Computed values

crystal  space group  method  result
orthorhombic Ca-Ni-Al compound Ca₂Ni₃Al₉  Cmcm  r²SCAN  Ni 3d electron count per atom (filled states) 8.9; occupied Ni 3d band center relative to the Fermi level -2.40 eV; Al 3p electron count per atom (filled states) 2.4; occupied Al 3p band center relative to the Fermi level -3.47 eV
orthorhombic Ca-Sn-Bi compound Ca₃SnBi₄  Pmn2₁  r²SCAN+rVV10  Sn 5s electron count per atom (filled states) 1.7; occupied Sn 5s band center relative to the Fermi level -6.74 eV; Sn 5p electron count per atom (filled states) 2.8; Bi 6s electron count per atom (filled states) 1.9; occupied Bi 6s band center relative to the Fermi level -10.70 eV; Bi 6p electron count per atom (filled states) 3.9
hexagonal Tm-Pt compound Tm₅Pt₃  P6₃/mcm  r²SCAN  Tm 5d electron count per atom (filled states) 2.1; occupied Tm 5d band center relative to the Fermi level -2.52 eV; Pt 5d electron count per atom (filled states) 9.0; occupied Pt 5d band center relative to the Fermi level -3.87 eV
V3W  Immm  r²SCAN  V 3d electron count per atom (filled states) 4.0; occupied V 3d band center relative to the Fermi level -1.42 eV; W 5d electron count per atom (filled states) 5.1; occupied W 5d band center relative to the Fermi level -2.21 eV
tetragonal Ba₂CaPd₃Sb₄ (barium calcium palladium antimonide)  P4̄m2  r²SCAN+rVV10  Ba 5p electron count per atom (filled states) 6.0; occupied Ba 5p band center relative to the Fermi level -13.48 eV; Pd 4d electron count per atom (filled states) 9.4; occupied Pd 4d band center relative to the Fermi level -2.91 eV; Sb 5s electron count per atom (filled states) 1.7; occupied Sb 5s band center relative to the Fermi level -9.20 eV
orthorhombic YScCr₂O₈ (yttrium scandium chromium oxide)  F222  r²SCAN+U  O 2p electron count per atom (filled states) 4.8; DOS-weighted average of E − E_VBM over occupied O 2p states -4.14 eV
tetragonal ZrNi₁₅Ge₄ (zirconium nickel germanide)  P4/mmm  r²SCAN  Ge 4p electron count per atom (filled states) 3.0; occupied Ge 4p band center relative to the Fermi level -4.95 eV
orthorhombic Zr-Ag-Au compound ZrAgAu  Imm2  r²SCAN  Zr 4d electron count per atom (filled states) 3.2; occupied Zr 4d band center relative to the Fermi level -2.48 eV; Ag 4d electron count per atom (filled states) 9.7; occupied Ag 4d band center relative to the Fermi level -5.55 eV; Au 5d electron count per atom (filled states) 9.6; occupied Au 5d band center relative to the Fermi level -5.28 eV